formula; case; functional; remark; kinetic energy of the Si(OH) along the normal (at 5.13 fs) [eV]; kinetic energy of the Si(OH) along the normal (at 10.38 fs) [eV]; kinetic energy of the Si(OH) along the normal (at 17.06 fs) [eV]; kinetic energy of the Si(OH) along the normal (at 24.55 fs) [eV]; kinetic energy of the Si(OH) along the normal (at 33.16 fs) [eV]; kinetic energy of the Si(OH) along the normal (at 43.54 fs) [eV]
reconstructed a-SiO2 surface with OH; recoil ejection of Si(OH) from the surface, individual trajectory after a 25.65 eV surface-normal kick toward the vacuum on Si(OH) as a whole, linked to the slab by 3 Si–O bonds, its Si located 1.69 Å below the uppermost atom, 1.45 nm² cell at 0 K; r2SCAN molecular dynamics; a learned potential made the glass; 22.66; 17.26; 12.28; 9.01; 6.53; 5.13